Q: What does r2SCAN+rVV10 give for the (110) surface of Ca4GeSe5 in I4 (ending in half a plane of GeSe over CaSe, from the bulk band edges)?
A: The electron affinity is 2.91 eV.

Q: What does HSE06 give for the (0 1 1) facet of CsTl in Fddd (outermost layer Cs, subsurface Cs and Cs, from the bulk band edges)?
A: The electron affinity is 1.40 eV.

Task: estimate the HSE06 result for the (1 0 0) facet of Ca2Ge7O16 in P-4b2 (outermost layer O, subsurface O and Ge, from the bulk band edges).
Answer: electron affinity 3.96 eV

Task: estimate the HSE06 result for the (0001) facet of InGeSe in R-3m (outermost layer Se, subsurface In, from the bulk band edges).
Answer: electron affinity 4.65 eV

Q: What does HSE06 give for the (1 0 0) facet of NiCr2S4 in C2/m (outermost layer a half-occupied layer of Ni, subsurface S, from the bulk band edges)?
A: The electron affinity is 4.75 eV.

Task: estimate the r²SCAN result for the (100) surface of Fe5O8 in C2/m (ending in Fe over 2 O, from the bulk band edges).
Answer: electron affinity 4.25 eV

Q: What does HSE06 give for the (10-11) surface of Ca3NiMnO6 in R-3c (ending in Ca over O, from the bulk band edges)?
A: The electron affinity is 1.27 eV.

Q: What does r²SCAN give for the (100) surface of YAgS2 in Pnma (ending in S over Y, from the bulk band edges)?
A: The electron affinity is 3.59 eV.

Task: estimate the r2SCAN+U result for the (11-20) facet of Sr4NiO6 in R-3c (outermost layer 2 Sr, subsurface 2 O, from the bulk band edges).
Answer: electron affinity 2.04 eV

Q: What does HSE06 give for the (0 0 1) facet of indium orthovanadate-I (outermost layer O, subsurface V, from the bulk band edges)?
A: The electron affinity is 4.72 eV.

Q: What does HSE06 give for the (001) surface of CaSnO3 in Cmcm (ending in O over Sn, from the bulk band edges)?
A: The electron affinity is 4.15 eV.

Q: What does r²SCAN give for the (1 0 2) facet of lanthanum copper oxysulfide (LaCuOS) in P4/nmm (outermost layer CuO, subsurface LaS, from the bulk band edges)?
A: The electron affinity is 1.95 eV.